First-principles data

crystal, space group, case, method, remark, surface energy [J/m²]
calcium cadmium oxide CaCdO2, "Pnma, No. 62", (102) surface plane, r2SCAN, -, 1.02
silver beryllium tin sulfide Ag2BeSnS4, "I-42m, No. 121", (110) surface plane, r2SCAN+rVV10, -, 0.60
palladium copper selenide PdCu2Se, "Cmcm, No. 63", (221) surface plane, RPBE, perhaps lowered by a distortion, 0.17
Sc2AgTe, Cmcm, (010) surface, r2SCAN, -, 0.21
Pb7CdZr4Ti4O24, Fmm2, (113) surface, r2SCAN, perhaps lowered by a distortion, 0.98
Ho2Ir3Ga9 intermetallic, "Cmcm, No. 63", (110) surface plane, r2SCAN, -, 1.38
Na2O, Fm-3m, (111) surface, r2SCAN, -, 0.42
antiperovskite BPbSc3, -, (210) surface plane, r2SCAN+rVV10, -, 1.93